Simulation summary

Within DFT (PBEsol), Ta replacing Ti (3-fold site) in Ti₈SiC₃ (space group R3̄m, #166) (1 in 16) is found to have a DOS near EF (about ±0.4 eV) of 0.707 states/eV per atom.